Simulation summary

compound & symmetry & case & theory & longest Ga–neighbour distance in the first coordination sphere [Å] & mean lateral strain ε_lat [%] \\
\hline
orthorhombic Al4 Ga1 N5 & Immm & +1.5% uniaxial strain along [010] & DFT-r2SCAN & 2.073 & -0.421 \\